Calculated properties

* PdTeO₃ [P2₁/m], +2% biaxial (001) strain at constant perpendicular cell length: HSE06 E_onset (α = 10 μm⁻¹) 3.359 eV, R at 589 nm 16.11 %, index of refraction n for 589 nm light 2.341, extinction coefficient κ (λ = 589 nm) 0.000, index of refraction n for 193 nm light 2.004, extinction coefficient κ (λ = 193 nm) 1.130
* HfTiFe₃Sb₂ [R3m], in the unit cell of HfTiFe₃As₂: PBEsol E_onset (α = 10 μm⁻¹) 1.115 eV, R at 589 nm 53.26 %, index of refraction n for 589 nm light 4.611, extinction coefficient κ (λ = 589 nm) 2.825, index of refraction n for 193 nm light 1.950, extinction coefficient κ (λ = 193 nm) 2.239
* CdPbSeTe [P4/nmm], under an applied pressure of 1 GPa: MS-B86bl E_onset (α = 10 μm⁻¹) 1.304 eV, index of refraction n for 193 nm light 1.280, extinction coefficient κ (λ = 193 nm) 1.700
* high-pressure clinoenstatite (magnesium metasilicate), +2% biaxial (100) strain at constant perpendicular cell length: mBEEF E_onset (α = 10 μm⁻¹) 7.407 eV, R at 589 nm 5.773 %, index of refraction n for 589 nm light 1.633, extinction coefficient κ (λ = 589 nm) 0.000, index of refraction n for 193 nm light 1.850, extinction coefficient κ (λ = 193 nm) 0.045; vs experiment: unstrained MgSiO3 (enstatite): refractive index 1.65 (approximate average index)
* Li₂HfSSe₂ [C2/m]: PBEsol E_onset (α = 10 μm⁻¹) 1.926 eV, R at 589 nm 32.92 %, index of refraction n for 589 nm light 3.550, extinction coefficient κ (λ = 589 nm) 0.684, index of refraction n for 193 nm light 1.996, extinction coefficient κ (λ = 193 nm) 1.832
* SrCa₂Te₃ [P3̄m1]: HSE06 E_onset (α = 10 μm⁻¹) 3.476 eV, R at 589 nm 18.74 %, index of refraction n for 589 nm light 2.526, extinction coefficient κ (λ = 589 nm) 0.000, index of refraction n for 193 nm light 2.003, extinction coefficient κ (λ = 193 nm) 2.049
* wurtzite-derived beta-copper gallium oxide: CAM-B3LYP E_onset (α = 10 μm⁻¹) 4.588 eV, R at 589 nm 9.692 %, index of refraction n for 589 nm light 1.904, extinction coefficient κ (λ = 589 nm) 0.000, index of refraction n for 193 nm light 2.051, extinction coefficient κ (λ = 193 nm) 0.473
* Ge₂PN₃ [P2₁]: M11-L E_onset (α = 10 μm⁻¹) 2.025 eV, R at 589 nm 34.77 %, index of refraction n for 589 nm light 3.772, extinction coefficient κ (λ = 589 nm) 0.600, index of refraction n for 193 nm light 2.302, extinction coefficient κ (λ = 193 nm) 1.621
* silver tetracyanoborate (AgBC₄N₄) [P4̄3m], (001) in-plane biaxial strain of -1.6%: r2SCAN+rVV10 E_onset (α = 10 μm⁻¹) 4.654 eV, R at 589 nm 6.238 %, index of refraction n for 589 nm light 1.666, extinction coefficient κ (λ = 589 nm) 0.000, index of refraction n for 193 nm light 1.607, extinction coefficient κ (λ = 193 nm) 0.007
* Ca₄Al₂Ge₂AsP [Pm], in the unit cell of Sr₄Al₂Ge₂AsP: PBEsol E_onset (α = 10 μm⁻¹) 0.944 eV, R at 589 nm 47.85 %, index of refraction n for 589 nm light 4.029, index of refraction n for 193 nm light 1.032, extinction coefficient κ (λ = 193 nm) 1.919
* Ge₂TeS₃ [C2], under uniaxial strain of +1% in the [010] direction: PBEsol E_onset (α = 10 μm⁻¹) 2.058 eV, R at 589 nm 33.73 %, index of refraction n for 589 nm light 3.680, extinction coefficient κ (λ = 589 nm) 0.556, index of refraction n for 193 nm light 1.962, extinction coefficient κ (λ = 193 nm) 1.925
* Cu₂InAlSe₄ [Fmm2]: SCAN E_onset (α = 10 μm⁻¹) 1.779 eV, R at 589 nm 25.82 %, index of refraction n for 589 nm light 2.918, extinction coefficient κ (λ = 589 nm) 0.621, index of refraction n for 193 nm light 2.395, extinction coefficient κ (λ = 193 nm) 1.906
* BaZn₂Si₂O₇ [Cmcm], strained +3% in shear between [100] and [001]: PBEsol E_onset (α = 10 μm⁻¹) 5.127 eV, R at 589 nm 8.359 %, index of refraction n for 589 nm light 1.813, extinction coefficient κ (λ = 589 nm) 0.000, index of refraction n for 193 nm light 2.082, extinction coefficient κ (λ = 193 nm) 0.334
* Ca₃Ga₂O₆ [I4/mmm], +2% [100] uniaxial strain, lateral dimensions fixed: r²SCAN E_onset (α = 10 μm⁻¹) 4.814 eV, R at 589 nm 11.00 %, index of refraction n for 589 nm light 1.992, extinction coefficient κ (λ = 589 nm) 0.000, index of refraction n for 193 nm light 2.355, extinction coefficient κ (λ = 193 nm) 0.504
* SbNO₂F₆ [Cmmm], under an applied pressure of 8 GPa: rev-vdW-DF2 E_onset (α = 10 μm⁻¹) 4.306 eV, R at 589 nm 7.385 %, index of refraction n for 589 nm light 1.746, extinction coefficient κ (λ = 589 nm) 0.000, index of refraction n for 193 nm light 1.961, extinction coefficient κ (λ = 193 nm) 0.339
* SnGaSiN₃ [Cc]: SCAN+rVV10 E_onset (α = 10 μm⁻¹) 2.618 eV, R at 589 nm 25.21 %, index of refraction n for 589 nm light 3.017, extinction coefficient κ (λ = 589 nm) 0.000, index of refraction n for 193 nm light 2.260, extinction coefficient κ (λ = 193 nm) 1.402